Crystal	Symmetry	System	Theory	Remark	Result
dissociation of adsorbed Rh(hfac)(CO)2 into adsorbed Rh(hfac)(CO) and adsorbed CO on Rh(111) carrying 23.5 preadsorbed B atoms per nm²	-	1.57 nm² cell, hfac: hexafluoroacetylacetonate	optB88-vdW//rev-vdW-DF2	the same calculation in rev-vdW-DF2 missed its lab check on clean surfaces' barriers; the surface itself rearranges; the layer has a lower arrangement that the search missed; the barrier may be too high, as the path starts above the reactants' lowest state; the search may have missed a lower arrangement of the layer	activation barrier from the adsorbed reactant 0.45 eV
amorphous multicomponent oxide with In, Ga and Zn cations in a mole ratio of 1:2:1	-	O atom (of a hydroxyl; neighbours In at 2.17 Å (which has 5 O), In at 2.26 Å (6 O), Zn at 2.26 Å (5 O); H at 0.971 Å; 0.97 Å from the defect) at interstitial H (charge +1; as a hydroxyl; nearest metals In at 2.6 Å, Zn at 2.7 Å, In at 2.8 Å, Zn at 2.9 Å and In at 3.0 Å), convolved with a 1 eV broadening function, energies calibrated on the observed peak of ZnO	r2SCAN with a full core hole	such values missed their lab check; a learned potential made the glass	onset of the O K-edge absorption (where the cross-section reaches 0.25 Mb) 533.24 eV; centroid of the O K-edge absorption (over 528 to 548 eV) 539.03 eV; peak energy of the O K-edge absorption (1st of 3 peaks) 535.1 eV; peak energy of the O K-edge absorption (2nd of 3 peaks) 541.5 eV; peak energy of the O K-edge absorption (3rd of 3 peaks) 547.0 eV
P	Cmce	cleavage on the (001) plane, black-phosphorus-type structure, axes a < c < b, cut between atomic planes 0.76 Å apart	r2SCAN+rVV10	-	traction (at a rigid opening of 0.15 Å) 4.21 GPa; traction (at a rigid opening of 0.3 Å) 7.66 GPa; traction (at a rigid opening of 0.45 Å) 10.2 GPa; traction (at a rigid opening of 0.6 Å) 11.5 GPa; traction (at a rigid opening of 0.75 Å) 11.9 GPa; traction (at a rigid opening of 0.8 Å) 11.9 GPa
gas-phase ligand-exchange reaction RuH2F3 + AlH3 → RuH3F2 + AlH2F	-	-	ωB97M-V//ωB97X-D3(BJ)	not checked against measurements; a species has a lower, rearranged form; a species is a high-lying doublet, not what would really form	reaction enthalpy at 298 K -326.4 kJ/mol; Gibbs energy of reaction at 100 °C and 1 bar -333.4 kJ/mol; Gibbs energy of reaction at 200 °C and 1 bar -335.6 kJ/mol; Gibbs energy of reaction at 300 °C and 1 bar -337.8 kJ/mol; Gibbs energy of reaction at 400 °C and 1 bar -340.0 kJ/mol
short-circuited Mo(110)/ZrO2(001)/Mo(110) capacitor with a polar Pca2_1 film	-	8 cation planes thick, bcc Mo strained to fit the film, abrupt single-domain model, polarization counted from cubic fluorite, with 1/2 O added for each outermost cation at its top interface, polarized away from the top interface, planes counted from the interface that the polarization points away from	r2SCAN+rVV10	not checked against measurements	density of states at the Fermi level in cation plane 7 0.0088 per eV per cation; density of states at the Fermi level in cation plane 8 0.16 per eV per cation
Ag at the Σ11 (113)[1-10] symmetric tilt grain boundary in bcc Mo	-	substituting for Mo, 1.01 solute atoms per nm²	LAK + Landauer transport	the same calculation in r2SCAN missed its lab check on pure metals' clean boundaries; may not be converged	specific resistance added to the clean boundary's 0.020 fΩ m²; specific resistance 0.930 fΩ m²; mean electron reflection probability 52.2 %; Landauer conductance per area 0.5615 ×10¹⁵ S/m²
F-covered AlN(0001) (3 F per 4 topmost Al)	-	surface F atom (bonded to Al; level with the adsorbate-free surface's top heavy atom; F-Al 1.65 Å; one of 2 alike) beside reacted SiMe3Cl (split into C3H9Si (on F) and Cl (on Al)), θ = 1.00 nm⁻²	r2SCAN ΔSCF on r2SCAN+rVV10 geometries	its lab check passed, but had no case like this; the slab has an unscreened polarization field; the slab's own field lowers the top's lines by roughly 0.55 eV against the substrate's; other products may be lower	core-level F 1s binding energy (from the vacuum level of the adsorbate-free surface, calibrated to one measured line) 690.04 eV
[Rh(C2H7NO)(H2O)4]³⁺ complex in water	-	octahedral, singlet, ligand bound by 1 alcohol OH and 1 amine N, protonated at coordinated alcohol O; ligand, in any protonation state: ethanolamine	ωB97M-V/SMD//B3LYP-D4 with no outer waters	a structure keeps a stray imaginary mode	Wiberg bond order from Rh to the ligand's amine N 0.55; Wiberg bond order from Rh to the ligand's alcohol OH 0.37; lowest Wiberg bond order from Rh to water 0.28; highest Wiberg bond order from Rh to water 0.36